DFT results

Li2MnGeSe4 (Pmn21) by r2SCAN meta-GGA → calculated E$_g$^dir 1.94 eV
Sc$_6$P$_3$TeS$_2$ (C2/m) by r2SCAN meta-GGA → free-carrier plasma energy without interband screening 3.77 eV, lowest bare plasma energy over all polarisations 2.95 eV, energy of the lowest plasmon mode 18.04 eV, solar absorptance of an opaque sample 59 %, daylight transmission at 10 nm thickness 53 %, width of the photon-energy range with hyperbolic dispersion 0.00 eV
Hf-Au-In compound HfAu$_4$In (C2/m) by r2SCAN meta-GGA → average Bader volume of Hf 12.8 Å3, average Bader volume of Au 20.9 Å3, average Bader volume of In 16.2 Å3
Sc-Ir-Al compound ScIrAl (Pnma) by r2SCAN meta-GGA → bulk elastic modulus 139 GPa
Mg-Zr-Pd-Cu compound MgZrPdCu (F$\bar{4}$3m) by r2SCAN meta-GGA → formation energy from the elements -0.42 eV/atom
calcium indium oxide (Ca$_4$In$_2$O) (I4$_1$/amd) by r2SCAN meta-GGA → interband imaginary permittivity ε″ at 3 eV 12, interband imaginary permittivity ε″ at 5 eV 3.8
K3MgIr2O9 (P63/mmc) by r2SCAN meta-GGA → average Bader volume of K 17.1 Å3, average Bader volume of Mg 4.6 Å3, average Bader volume of Ir 10.5 Å3, average Bader volume of O 13.6 Å3
Sr2MnSbSe5 (Cmc21) by r²SCAN+rVV10 → ρλ along the worst axis 220 ×10⁻¹⁶ Ω m², spin polarization of the current 73 %
rubidium neptunium sulfide (RbNp$_2$S$_4$) (P2/m) by HSE06 hybrid DFT → calculated VBM–CBM gap 0.64 eV
lanthanum bismuth antimonide (La$_5$BiSb$_4$) (R$\bar{3}$m) by r²SCAN+rVV10 (remark: metallic, and in good metals electrons carry most of the heat) → B/G ratio 1.72, longitudinal speed of sound 3.90 km s⁻¹, transverse wave speed c$_T$ 2.23 km s⁻¹, average elastic wave velocity v$_m$ 2.48 km s⁻¹, Debye temperature (Θ$_D$) 225 K, minimum lattice thermal conductivity 0.43 W/m·K
La-Pd-Cu compound La$_3$Pd$_8$Cu (R3m) by r2SCAN meta-GGA → lanthanum 5d occupation number per atom 2.1, La 5d-band center vs. E$_F$ (occupied states) -2.86 eV, lanthanum 4f occupation number per atom 0.2, La 4f-band center vs. E$_F$ (occupied states) -2.41 eV, palladium 4d occupation number per atom 9.3, Pd 4d-band center vs. E$_F$ (occupied states) -2.98 eV
Zn2GaAl2 (C2/m) by r2SCAN meta-GGA → formation energy from the elements 0.10 eV/atom